AgCuGa2Te2Se2 (C2), Te vacancy by HSE06 → (1−/2−) charge transition level above the VBM 0.98 eV, (1−/2−) charge transition level below the CBM 0.22 eV
Rh2CoGa (P4/mmm) by r2SCAN with spin–orbit coupling → orbital contribution to the Rh magnetic moment with spins oriented along the c axis 0.037 Bohr magnetons, orbital contribution to the Rh magnetic moment with spins oriented along the a axis 0.027 Bohr magnetons
Ba5Si2Sb (I4/mcm) by r2SCAN → ωp 0.23 eV, r.m.s. Fermi speed 2.46 ×10⁵ m/s, ħω_p,min 0.16 eV, largest intraband plasma frequency 0.26 eV
V3Mn2Al (P4mm) by r2SCAN with spin–orbit coupling → anisotropy constant K -0.016 MJ/m³, magneto-crystalline anisotropy energy E_MCA -0.0016 meV per magnetic atom
Pb2CdUO6 (P2_1/c), p-type transport by r2SCAN with spin–orbit coupling → peak thermoelectric power factor per relaxation time at 900 K 19 ×10¹⁰ W/(m K² s)
PbAl2O4 (Ama2) by r2SCAN → rms displacement u_rms of O along [100] at T = 298 K 0.110 Å, √⟨u_b²⟩ of O at 298 K 0.103 Å, rms displacement of O along c at 298 K 0.088 Å
Fm-3m Li2Se(111) on R-3m Bi2Te2Se(0001) by r2SCAN+rVV10 with HSE06 band edges (remark: this method missed its lab check) → valence-band edge of Li2Se above that of Bi2Te2Se 0.24 eV, conduction-band edge of Li2Se above that of Bi2Te2Se 3.68 eV
BaLaPt2Sb2 (P-3m1) by r2SCAN+rVV10 → EFG tensor eigenvalue Vzz for Pt 28.2 ×10²¹ V/m², η of the EFG at Pt 0.00
CoAuTe4 (P2/m) by r2SCAN with spin–orbit coupling → Co orbital magnetic moment (spin quantization axis along b) 0.018 Bohr magnetons, Co orbital moment for magnetization along [403] 0.014 Bohr magnetons
Ca2Au (Pnma) by r2SCAN → EFG tensor eigenvalue Vzz for Au -6.95 ×10²¹ V/m², η of the EFG at Au 0.01, absolute value of eQV_zz/h at the gold nucleus 92.0 MHz, highest ν_NQR(Au) 46.0 MHz
BaYAuTe3 (Pnma), Mössbauer signal from 197Au nuclei by r2SCAN+rVV10 → quadrupolar splitting for Au -0.55 mm/s, EFG tensor eigenvalue Vzz for Au -5.20 ×10²¹ V/m², η of the EFG at Au 0.17
Li4Ba3Sn8 (C2/m) by r2SCAN with spin–orbit coupling (remark: The undoped crystal's own electrons and holes change the coefficient by 10 μV/K or more up to 10²⁰ per cm³ at 300 K, up to 10²¹ at 600 K and up to 10²¹ at 900 K, and the second set's often at heavier doping and lower temperature too. Those values, of which some even have their sign reversed, hang on the overlap, and on giving electrons and holes the same relaxation time. r2SCAN can close a real gap. HSE06 gives these bands no gap) → Seebeck coefficient α without doping (third most conductive axis, T = 300 K) -9 μV K⁻¹, Seebeck coefficient α without doping (third most conductive axis, T = 600 K) 1 μV K⁻¹
Zr4CS (C2/m) by r2SCAN → density of states at the Fermi level 0.41 per eV per atom
La6YMg2 (Fmmm) by r2SCAN → EFG tensor eigenvalue Vzz for Y 2.21 ×10²¹ V/m², η of the EFG at Y 0.04, EFG tensor eigenvalue Vzz for Mg 0.10 ×10²¹ V/m², η of the EFG at Mg 0.15, absolute value of eQV_zz/h at the magnesium nucleus 0.465 MHz, highest ν_NQR(Mg) 0.139 MHz
Ni4IrCu3 (P2/c) by r2SCAN with spin–orbit coupling → Ir orbital moment for magnetization along [3 0 −2] 0.074 Bohr magnetons, Ir orbital moment for magnetization along [1 0 0.44] 0.086 Bohr magnetons
nordenskiöldine (CaSn(BO3)2), antimony-for-tin substitution, in the growth that favours it most by r2SCAN with HSE06 band edges → formation energy ΔEf with the Fermi level at the center of the bandgap 0.03 eV
LiTaO3 (11−20) covered by TiAl (101) by r2SCAN+rVV10 (remark: this method failed its lab check) → work of separation (WoS) 2.08 J/m2, work of adhesion (lesser of the work of separation and twice the metal surface energy) 2.08 J/m2, Young contact angle θY 89 °
MnFeP2 (P2_1/m) by r2SCAN with spin–orbit coupling → anisotropy constant K 0.14 MJ/m³, magneto-crystalline anisotropy energy E_MCA 0.020 meV per magnetic atom
Bi2ZnRhO6 (R3) by HSE06 → theoretical Eg 0.37 eV
Cu2MgSiSeS3 (Cm), p-type transport by HSE06 with spin–orbit coupling → Seebeck coefficient at 900 K and a carrier concentration of 1e+18 cm⁻³ 788 μV K⁻¹, Seebeck coefficient at 900 K and a carrier concentration of 1e+19 cm⁻³ 590 μV K⁻¹, Seebeck coefficient at 900 K and a carrier concentration of 1e+20 cm⁻³ 394 μV K⁻¹, Seebeck coefficient at 900 K and a carrier concentration of 1e+21 cm⁻³ 210 μV K⁻¹
InMo4S8 (F-43m) by r2SCAN → EFG tensor eigenvalue Vzz for In 1.89 ×10²¹ V/m², η of the EFG at In 0.00, absolute value of eQV_zz/h at the indium nucleus 35.2 MHz, highest ν_NQR(In) 5.87 MHz, EFG tensor eigenvalue Vzz for Mo 2.70 ×10²¹ V/m², η of the EFG at Mo 0.00
Tm3Co11B4 (P6/mmm) by r2SCAN → 5d-projected local density of states at the Fermi level per eV per thulium atom 0.20, 3d-projected local density of states at the Fermi level per eV per cobalt atom 0.54, 2p-projected local density of states at the Fermi level per eV per boron atom 0.18
Zr2VAg (P4/mmm) by r2SCAN → TCW 140 K
CeSb (P4/mmm) by r2SCAN+rVV10 → η of the EFG at Sb 0.02